Simulation summary

Compound & System & Method & Remark & Quadrupole coupling C_Q of ¹⁷O [MHz] \\
\hline
am-InGaZnO$_4$ & O atom (bonded to 1 Ga and 2 Zn; 3.62 Å from the defect) at interstitial H (charge -1; as a hydroxyl; nearest metals In at 2.6 Å, Zn at 2.6 Å, Ga at 2.7 Å, Ga at 2.8 Å and In at 3.0 Å) & HSE06 on r2SCAN geometries & such values missed their lab check; a learned potential made the glass; metals trap two of the electrons, and in HSE06 such forms are almost never as stable as charge +1; includes a lasting rearrangement of the glass; the sign means little, as η is near 1 & -3.49 \\